hexagonal YTeF (No. 186) was studied in PBEsol, where its hole effective mass (harmonic mean over directions) equals 0.593 m₀, its shear modulus (VRH average) equals 20.91 GPa, its VRH-averaged elastic modulus E equals 56.40 GPa, its elastic modulus C11 equals 97.08 GPa and its elastic modulus C12 equals 45.88 GPa.

Au2TeS3 (Cc) was studied in PBEsol, where its mean atomic volume equals 22.8 Å³/atom.

cubic InRh3 (No. 221) was studied in SG4 (remark: without LO-TO splitting), where its highest Γ-point phonon frequency equals 226 cm⁻¹.

Within PBEsol0, LaYO4 (P1) (+1.5% biaxial strain in the (010) plane) is found to have a theoretical bandgap of 5.07 eV.